With r2SCAN on r2SCAN+rVV10 geometries, we obtain for a Co atom (bonded to 7 C, and to Hf of the surface) of intact adsorbed CoCp(CO)2 on HfO2(-111) (monoclinic, clean surface) (adsorbed at a surface density of 0.76 × 10¹⁴ per cm²) a ground-state QTAIM charge of Co of 0.52 e, a final-state Bader charge of Co, including the core-hole charge of 0.41 e and a core-hole-induced increase in the adsorbate's Bader electron count (overestimates CT) of 0.25.
Calculations on a Co atom (in a molecule with no bond to the surface; bonded to 5 C and Co; one of 2 alike) of intact adsorbed dicobalt hexacarbonyl tert-butylacetylene on (0001)-oriented β-Si3N4 with surface concentrations of 6.0 × 10¹⁴ NH2/cm² and 6.0 × 10¹⁴ NH/cm² (adsorbed at a surface density of 0.67 × 10¹⁴ per cm²) with r2SCAN on r2SCAN+rVV10 geometries yield a ground-state QTAIM charge of Co of 0.55 e.